DFT results

NiAl12 [Im-3] / HSE06 hybrid DFT (remark: doubtful: it includes the strain energy of another functional's geometry) / formation energy from the elements: -0.05 eV/atom
GaInYLa [F-43m, cubic] / optB88-vdW (remark: doubtful: it includes the strain energy of another functional's geometry) / formation energy from the elements: -0.53 eV/atom
In2Pt2Sr [P2_1/m, monoclinic] / HSE06 hybrid DFT (remark: doubtful: it includes the strain energy of another functional's geometry) / formation energy from the elements: -0.81 eV/atom
NiMgSi [Pnma, orthorhombic] / MS-B86bl (remark: doubtful: it includes the strain energy of another functional's geometry) / formation energy from the elements: -0.39 eV/atom
Ba2Pd6SiAs [R-3m] / DFT-LDA (remark: doubtful: it includes the strain energy of another functional's geometry) / formation energy from the elements: -0.66 eV/atom
Ti4Sc4Si3Ge [I4mm, tetragonal] / MS-PBEl (remark: doubtful: it includes the strain energy of another functional's geometry) / formation energy from the elements: -0.69 eV/atom
GaAl2Ru12 [I4/m, tetragonal] / r2SCAN meta-GGA / formation energy from the elements: -0.06 eV/atom
Ga3AlPt2Rh4Ir2Mn4 [Fmm2, orthorhombic] / N12 (remark: doubtful: it includes the strain energy of another functional's geometry) / formation energy from the elements: -0.53 eV/atom
Ni2PtTi2 [P4/mbm, tetragonal] / HSE06 hybrid DFT (remark: doubtful: it includes the strain energy of another functional's geometry) / formation energy from the elements: -0.69 eV/atom
ScTiGe4 [Amm2] / MACE-MPA-0 (machine-learned potential) / formation energy from the elements: -0.49 eV/atom
Au4Ag4Hf [Cm, monoclinic] / MACE-MPA-0 (machine-learned potential) / formation energy from the elements: -0.14 eV/atom
PtMoVTi [F-43m, cubic] / MS0 (remark: doubtful: it includes the strain energy of another functional's geometry) / formation energy from the elements: -0.55 eV/atom
NbZrHf2N4 [R-3m, rhombohedral] / MS-B86bl (remark: doubtful: it includes the strain energy of another functional's geometry) / formation energy from the elements: -1.47 eV/atom
Pt3CoNb4Ge4 [Pm, monoclinic] / DFT (PBEsol) / formation energy from the elements: -0.59 eV/atom
Cu5Co2 [R-3m, rhombohedral] / MACE-MPA-0 (machine-learned potential) / formation energy from the elements: 0.03 eV/atom
InPt2Hf2Sb [I-42d, tetragonal] / PET-OMat-S+D3(BJ) (machine-learned potential) / formation energy from the elements: -0.88 eV/atom